We ran r2SCAN+rVV10 on AsBa₂Pd₂ (C2/m) and found that its electron occupation of the 4p subshell per arsenic atom is 4.3 and its mean energy of the filled arsenic 4p states measured from the Fermi level is -2.71 eV.